- reaction SiCl₃CH₂CHCH₂(a) → SiCl₂CH₂CHCH₂(a) + Cl(a) on RhSi(011) in the MnP structure with Si termination (axes b < a < c): rev-vdW-DF2 (remark: not checked against measurements) ΔE of reaction with adsorbates at infinite separation -1.33 eV
- substitutional Cl at the O site in an amorphous SiO₂ stack between Ru(0001) electrodes with 1.1 extra O/nm², 2.1 Å from the electrode's outer plane at interface 1, at a site bonded to 1 Ru + 1 Si, 10.5×10¹³ per cm²: DFT-HSE06 (remark: one site in one model; the defect moves or rebonds away from this site; run without spin; not checked against measurements) E_form (E_F = electrode Fermi level, μ referenced to molecular Cl₂ and O₂) 1.07 eV